Computed values

Crystal & Symmetry & System & Functional & Remark & Isotropic ²⁹Si hyperfine coupling a [MHz] & Axial ²⁹Si hyperfine coupling b (A∥ = a + 2b) [MHz] \\
\hline
beta-Si3N4 & P63/m & Y on Si's site, charge -2, spin 1/2, about Cs symmetry, nucleus: Si with 4 N at 1.70 to 1.74 Å, 5.29 Å from the atom with the most spin, mean of 2 alike & HSE06 hybrid DFT & this charge is never the stable one; the isotropic part lacks core polarization & -9.44 & -0.76 \\
low quartz (SiO₂) & - & As_Si–C_Si center, charge 0, spin 1/2, about C1 symmetry, nucleus: Si with 4 O at 1.61 to 1.62 Å, 3.18 Å from the atom with the most spin & HSE06 hybrid DFT & this charge is never the stable one; the isotropic part lacks core polarization & -3.22 & -1.95 \\
diamond cubic Si & Fd3̄m & Cᵢ–Nᵢ center, charge 0, spin 1/2, about Cs symmetry, nucleus: Si with 1 C at 1.79 Å and 3 Si at 2.33 to 2.39 Å, 1.79 Å from the atom with the most spin & DD-PBE0 on HSE06 geometries & the isotropic part lacks core polarization & 24.0 & 1.00 \\
α-Al2O3 & R-3c & Si on Al's site next to a vacancy of Al, charge -1, spin 1/2, about C1 symmetry, nucleus: Si with 6 O at 1.75 to 1.88 Å, part of the defect, 5.48 Å from the atom with the most spin & PBEsol on HSE06 geometries & the isotropic part lacks core polarization & 0.39 & -0.08 \\
4H-SiC & - & N_C–Nᵢ center, 4H polytype, charge +1, spin 1/2, on the quasi-cubic site of C, about Cs symmetry, nucleus: Si with 1 N at 1.72 Å and 3 C at 1.84 to 1.90 Å, 2.51 Å from the atom with the most spin & DD-PBE0 on HSE06 geometries & the isotropic part lacks core polarization & -71.9 & -4.57 \\
zinc-blende SiGe & F-43m & B on Si's site next to a vacancy of Si, an ordered alloy, charge -1, spin 1, about Cs symmetry, nucleus: Si with 4 Ge at 2.40 to 2.41 Å, 9.67 Å from the atom with the most spin, mean of 2 alike & DD-PBE0 on HSE06 geometries & the isotropic part lacks core polarization & -5.41 & -1.20 \\
Si2N2O & Cmc21 & vacancy of N, charge +2, spin 1/2, about C1 symmetry, nucleus: Si with 1 O at 1.67 Å and 3 N at 1.71 to 1.72 Å, 5.17 Å from the atom with the most spin & DD-PBE0 on HSE06 geometries & this charge is never the stable one; the isotropic part lacks core polarization & -9.74 & -1.24 \\